DFT results

When the point defect Tiᵢ in monoclinic HfO₂ (-1 charge state, S = 1/2, symmetry close to C1) is calculated with DD-PBE0 on HSE06 geometries, the net spin on all the Hf atoms is 0.32 electrons, the net spin on all the O atoms is 0.21 electrons and the net spin on all the Ti atoms is 0.47 electrons.